DFT results

Calculations on the (001) surface of Cs2BaI4 (C2/m) (9.3 Å film) with PBEsol yield a surface formation energy of 0.10 J m⁻². Calculations on the (110) surface of AgZn4 (I4/m) (4.3 Å film) with r2SCAN yield a surface formation energy of 1.06 J m⁻². Calculations on the Co₃CuAl₂(112̄0) surface (P3m1) (5.2 Å thin film) with PBEsol yield a surface formation energy of 1.94 J m⁻². With PBEsol+D3(BJ), we obtain for the Zn₂OSe(110) surface (I4̄2d) (3.6 Å thin film) (remark: doubtful: it includes the strain energy of another functional's geometry) a surface formation energy of 0.74 J m⁻².